Zr2PdSi2 (space group Immm) was studied in DFT-LDA, where its DOS near EF (about ±0.2 eV) equals 0.651 states/eV per atom.

Zr3SSe5 (space group P3m1) was studied in GFN1-xTB (tight binding) (remark: doubtful: it relaxed to a cell whose proportions differ from the given one's by over 8%), where its wavenumber of the lowest-lying optical phonon at the Brillouin zone centre (negative if imaginary) equals 18.60 cm⁻¹.

Na4RaP2 (space group R-3m) was studied in r²SCAN (remark: without LO-TO splitting), where its highest phonon wavenumber at q = 0 (without LO–TO splitting) equals 242 cm⁻¹.

Within AM05, PdGaO2 (space group P63/mmc) is found to have a V/N of 11.2 Å3/atom.